Calculated properties

Task: estimate the SG4 result for monoclinic Zn2Sn2As3Sb in C2 (biaxially strained by -2.4% in the (001) plane).
Answer: strain energy 9.514 meV/atom and average in-plane stress (tensile positive) -2.396 GPa